DFT results

At the PBEsol+SOC level, SrAg4 (I4/mmm) shows a density of states within about 0.2 eV of the Fermi level of 0.364 states/eV per atom. At the r²SCAN+rVV10 level, Nb5MnRh4 (P4/mmm) shows a density of states within about 0.2 eV of the Fermi level of 0.739 states/eV per atom. According to N12, NiAs-type beryllium telluride (under an applied pressure of 5 GPa) has a density of states within about 0.2 eV of the Fermi level of 0.165 states/eV per atom and a mean Fermi velocity of 6.267 10⁵ m/s. According to WC, MnWC2 (P63/mmc) has a density of states within about 0.2 eV of the Fermi level of 0.489 states/eV per atom. According to vdW-DF2, Rb3RhO4 (I4/mmm, tetragonal) has a density of states within about 0.2 eV of the Fermi level of 0.484 states/eV per atom, a spin polarisation near the Fermi level of 99.07 % and a largest spin moment on one atom of 0.916 μB. According to r2SCAN, MgRuCuZn (Pmmm) has a density of states within about 0.2 eV of the Fermi level of 0.404 states/eV per atom and a mean Fermi velocity of 4.596 10⁵ m/s. At the BEEF-vdW level, Hf3SiO (Cmcm, orthorhombic) (shear strain of +6.75% between the [100] and [010] directions) shows a density of states within about 0.2 eV of the Fermi level of 0.299 states/eV per atom. According to HSE06, SrRhIrGe2 (I-4m2, tetragonal) (biaxial ε∥ = +0.5%, (110) plane) has a density of states within about 0.2 eV of the Fermi level of 0.193 states/eV per atom. At the LDA level, GeSiCSn (Pmm2) shows a density of states within about 0.2 eV of the Fermi level of 0.166 states/eV per atom. According to LDA, Sr3BiO6 (R-3, rhombohedral) (+0.5% uniaxial deformation along [0001]) (remark: doubtful: the average over energy may be far from the value at the Fermi level itself, and can even change the other way) has a density of states within about 0.2 eV of the Fermi level of 1.125 states/eV per atom. At the LDA level, CaRu2BPb2 (P4/mmm, tetragonal) (lattice fixed to that of CaRu2BGe2) shows a density of states within about 0.2 eV of the Fermi level of 0.402 states/eV per atom. According to MS0, V7Mo2 (C2/m, monoclinic) (under an applied pressure of 4 GPa) has a density of states within about 0.2 eV of the Fermi level of 1.350 states/eV per atom.